Calculated properties

PBEsol on r²SCAN geometries predicts that P-for-Ti substitution in amorphous Ti38B25N37 (unweighted average over sites) (remark: not checked against measurements; a learned potential made the glass; only 1 site gave a value; sites were chosen for an easy hop of the host's atom) has an attractive interaction energy with a neighbouring Ti vacancy (negative if repulsive) of 1.09 eV and a Q − Q_self for the vacancy hop, with Ti as the self-diffusing atom (barrier difference less binding) of -0.52 eV. HISS predicts that interstitial H near the interface of Si3N4 on the polar faces of GaN (1.0 Å into the amorphous Si3N4 from interface 1, the Ga face, (0001), of GaN against Si3N4, bonded to 1 N at charge +1, bonded to 1 Si at charge -1, Fermi level at the VBM of GaN, against H2 molecules) (remark: one site in one model; the defect moves or rebonds away from this site; not checked against measurements) has an E_f (q = 0) of 1.89 eV and an E_f (q = -1) of 3.62 eV. PBEsol on HSE06 geometries gives antisite gallium on the phosphorus sublattice in gallium phosphide (GaP) (-1 charge state, S = 1/2, symmetry close to Cs) a total net spin on gallium atoms of 0.60 electrons and a total net spin on phosphorus atoms of 0.40 electrons. PBEsol predicts that randomly placed Ag atoms on Ti sites in TiSi2 [Fddd] (2.9 per 100 lattice sites, or 9% of the Ti sites) has a density of states at the Fermi level of 0.34 states/(eV atom). r2SCAN gives Cl on O's site next to Zn on Ga's site in beta-Ga2O3 [C2/m] (charge 0, on the O site with 3 Ga at 1.84 to 1.94 Å and the Ga site with 4 O at 1.84 to 1.87 Å, atom: O with 2 Ga at 1.81 to 1.87 Å and 1 Zn at 1.86 Å, 1.9 Å from the defect) a ground-state Bader charge of O of -1.28 e and a change in O Bader charge relative to the perfect crystal of 0.02 e. PW6B95-D3(BJ)//ωB97X-D3(BJ) gives the reactant complex of the gas-phase silylation Cu(P(CH3)3)(acac) + Si2H6 → Cu(P(CH3)3)(SiH3) + SiH3OC(CH3)(CHC(CH3)(O)) (singlet; acac: acetylacetonate) (remark: not checked against measurements) a relative enthalpy at 298 K (vs. separated reactants) of -32.7 kJ mol⁻¹. HISS gives interstitial oxygen in baddeleyite (ZrO2) (total magnetic moment 1 μB for q = -1 and 0 μB for q = -2) (remark: one charge is never the lowest (negative U); the host also self-traps holes; such values missed their lab check) a vertical emission energy for radiative capture of a hole by the defect in charge state -2 of 0.87 eV and a vertical absorption energy for exciting a valence band electron to the defect at charge -1 of 4.59 eV. binary-encounter-Bethe (BEB) theory on G0W0 levels//ωB97X-D3(BJ) predicts that gaseous Si(NC4H8) (name: (pyrrolidino)silicon) (remark: not checked against measurements) has a total ionization cross section at an incident electron energy of 50 eV of 16.7 Å², a total ionization cross section at an incident electron energy of 70 eV of 17.2 Å², a total ionization cross section at an incident electron energy of 100 eV of 16.4 Å², a total ionization cross section at an incident electron energy of 200 eV of 12.7 Å², a total ionization cross section at an incident electron energy of 500 eV of 7.27 Å² and a total ionization cross section at an incident electron energy of 1000 eV of 4.37 Å². optB88-vdW//rev-vdW-DF2 predicts that the reaction Al(EtCp)(CH3)2* → Al(EtCp)(CH3)* + CH3* on Al-terminated Ni2Al3(10-11) (remark: the same calculation in rev-vdW-DF2 missed its lab check; the saddle has no imaginary mode on a rigid slab; the saddle is mainly another motion than the bond's breaking; further bonds break past the saddle) has an ETS − E(gas-phase reactant) of -1.88 eV. one-shot HSE06 on r²SCAN+rVV10 orbitals and geometries predicts that the 4-cation-layer rutile (P42/mnm) SnO2(110) slab in vacuum (2×1 cell, 1 × (3 O replaced by 2 N) on each face per 43 Å² cell) (remark: not checked against measurements; the k-mesh can miss a band edge) has an E_vac − E_VBM averaged over both surfaces of 7.28 eV, an electron affinity E_vac − EC (avg. of both sides) of 5.79 eV and a calculated E_gap (counting any surface states) of 1.48 eV. HSE06 predicts that oxygen vacancy (V_O) in amorphous indium gallium oxide with In:Ga = 2:1 (averaged over 10 sites, each O site surrounded by 2 In + 1 Ga, Fermi level at the conduction band minimum, referenced to ½O2) (remark: a learned potential made the glass; not checked against measurements) has an E_f (q = +2) of 2.20 eV. PBEsol gives the band of the bend of CH bonded to two C (the 6th highest in wavenumber of 8 such; one mode per cell) at the reacting site after the step O-H* + SiPh(OMe)3 → O-SiPh(OMe)2* + MeOH on (101)-oriented alpha-cristobalite SiO2 with 4.9 Q3 Si-OH surface sites per nm² (lateral cell size 1.6 nm²) (remark: not checked against measurements; another conformer than in r2SCAN+rVV10; the product may have lower forms) an infrared intensity per cell for polarization perpendicular to the surface of 0.0 km/mol. PBEsol on HSE06 geometries predicts that silver incorporated on the silicon sublattice in beta-SiC (3C polytype, charge -2, spin 1/2, about C3v symmetry, nucleus: C with 4 Si at 1.87 to 1.90 Å, 6.4 Å from the atom with the most spin, mean of 3 alike) (remark: a mean over unlike nuclei or directions) has a ¹³C isotropic hyperfine parameter a_iso of 10.1 MHz, a dipolar ¹³C hyperfine coupling constant T (A∥ = a_iso + 2T) of 1.53 MHz and a N↑ − N↓ in the atom's Voronoi cell of 0.015 electrons. r²SCAN ΔSCF gives the calcium–nitrogen complex (Ca_Hf–N_O) in monoclinic HfO2 (charge +3, on the O site with 3 Hf at 2.04 to 2.14 Å, atom: N with 3 O at 1.40 to 1.46 Å and 3 Hf at 2.61 to 2.69 Å, part of the defect) (remark: such values missed their lab check) a N 1s BE shift referenced to the nitrogen-on-oxygen defect with charge -1 of 9.28 eV, an initial-state term of ΔEB(N 1s) (reference: N on the O site, defect charge -1) of 8.43 eV and a final-state screening term in ΔEB(N 1s) relative to N_O(q = -1) of 0.85 eV. PBEsol predicts that the band of the in-plane vibration of H bonded to three Rh (the lower in wavenumber of 2 such; one mode per cell) at the reacting site before the step NMe2* + H* → HNMe2 (earlier: HNMe2 dissociates at a bond to H) on bare Rh(111) (1.0 nm² cell) (remark: not checked against measurements) has an infrared intensity per cell for polarization perpendicular to the surface of 0.0 km/mol. HSE06 predicts that the hafnium–hydrogen complex (Hf_Al–H_i) in α-Al2O3 (minimum-energy configuration at every charge state) (remark: not checked against measurements) has a ΔEf (q = 0) at a hydrostatic volume change ΔV/V0 = -1.5% of 311 meV, a ΔEf (q = 0) at a hydrostatic volume change ΔV/V0 = +1.5% of -300 meV, a change in defect formation energy at -2% biaxial strain in the (001) plane for charge state 0 of 884 meV, a change in defect formation energy at +2% biaxial strain in the (001) plane for charge state 0 of -841 meV, a formation enthalpy change of the defect in charge state 0 with uniaxial loading along [100] to -1% strain, preferred orientation of 151 meV and a formation enthalpy change of the defect in charge state 0 with uniaxial loading along [100] to +1% strain, preferred orientation of -151 meV.